Computed values

LaCe2MoN5 (I4/mcm) was studied in r2SCAN meta-GGA, where its magnetic moment per atom equals 0.0 Bohr magnetons per atom. Sr3Cu2RuO9 (P-3m1) was studied in r²SCAN+U, where its magnetic moment per atom equals 0.0 Bohr magnetons per atom. YFe2Al (Pmma) was studied in r2SCAN meta-GGA, where its magnetic moment per atom equals 1.1 Bohr magnetons per atom. Within r2SCAN meta-GGA, Mg3Rh5 (Cmmm) is found to have a magnetic moment per atom of 0.0 Bohr magnetons per atom. Mn6Co5Pt (Immm) was studied in r2SCAN meta-GGA, where its magnetic moment per atom equals 2.1 Bohr magnetons per atom. Within r2SCAN meta-GGA, schreibersite (Fe2NiP) is found to have a magnetic moment per atom of 1.2 Bohr magnetons per atom. La3MnIn3Ge2 (P-62m) was studied in r2SCAN meta-GGA, where its magnetic moment per atom equals 0.0 Bohr magnetons per atom. Cs2NpB2O7 (C2/c) was studied in r²SCAN+U, where its magnetic moment per atom equals 0.1 Bohr magnetons per atom. Within r2SCAN meta-GGA, U2Co3Si5 (Ibam) is found to have a magnetic moment per atom of 0.0 Bohr magnetons per atom. Within r2SCAN meta-GGA, Ti6Sn2N (Fm-3m) is found to have a magnetic moment per atom of 0.0 Bohr magnetons per atom. PbMnH2Cl8 (C2/m) was studied in r²SCAN+U+rVV10, where its magnetic moment per atom equals 0.0 Bohr magnetons per atom. TiCo4Al (F-43m) was studied in r2SCAN meta-GGA, where its magnetic moment per atom equals 0.9 Bohr magnetons per atom. Within r²SCAN+U+rVV10, In2VBr4 (Pbam) is found to have a magnetic moment per atom of 0.4 Bohr magnetons per atom. Co-åkermanite (Ca2CoSi2O7) was studied in r²SCAN+U, where its magnetic moment per atom equals 0.0 Bohr magnetons per atom. Sc2MoMn (P4mm) was studied in r2SCAN meta-GGA, where its magnetic moment per atom equals 0.4 Bohr magnetons per atom. LaAgO3 (R-3c) was studied in r2SCAN meta-GGA, where its magnetic moment per atom equals 0.0 Bohr magnetons per atom. Cs2KCu2Cl6 (C2/m) was studied in r²SCAN+U+rVV10, where its magnetic moment per atom equals 0.1 Bohr magnetons per atom. Within r2SCAN meta-GGA, KFeTaS3 (P21/m) is found to have a magnetic moment per atom of 0.0 Bohr magnetons per atom. BaCuHgF6 (C2) was studied in r2SCAN meta-GGA, where its magnetic moment per atom equals 0.1 Bohr magnetons per atom. Within r²SCAN+U, Sr2Co2O5 (P4/mmm) is found to have a magnetic moment per atom of 0.0 Bohr magnetons per atom. Within r²SCAN+rVV10, Ba2CeMnS5 (Cmc21) is found to have a magnetic moment per atom of 0.0 Bohr magnetons per atom. Hf3TiFe4 (P4/mmm) was studied in r2SCAN meta-GGA, where its magnetic moment per atom equals 0.0 Bohr magnetons per atom. Within r2SCAN meta-GGA, VMnNi4 (C2/m) is found to have a magnetic moment per atom of 0.4 Bohr magnetons per atom. Within r2SCAN meta-GGA, CuGaAlO4 (P4122) is found to have a magnetic moment per atom of 0.0 Bohr magnetons per atom. Nb2Cr3Ga (R-3m) was studied in r2SCAN meta-GGA, where its magnetic moment per atom equals 0.0 Bohr magnetons per atom. Within r2SCAN meta-GGA, Ta5Mn4Ru (P4/mmm) is found to have a magnetic moment per atom of 0.0 Bohr magnetons per atom. Co3Ni2Pt3 (Immm) was studied in r2SCAN meta-GGA, where its magnetic moment per atom equals 1.1 Bohr magnetons per atom. Within r2SCAN meta-GGA, Mg3MnPd4 (P4/mmm) is found to have a magnetic moment per atom of 0.0 Bohr magnetons per atom. inverse spinel CuGa2O4 (Imma) was studied in r2SCAN meta-GGA, where its magnetic moment per atom equals 0.0 Bohr magnetons per atom. Within r2SCAN meta-GGA, Na2PdP (Cmcm) is found to have a magnetic moment per atom of 0.1 Bohr magnetons per atom. Rb3PdO2 (Pnnm) was studied in r²SCAN+rVV10, where its magnetic moment per atom equals 0.0 Bohr magnetons per atom. Within r2SCAN meta-GGA, Li3ReO4 (P2/c) is found to have a magnetic moment per atom of 0.0 Bohr magnetons per atom.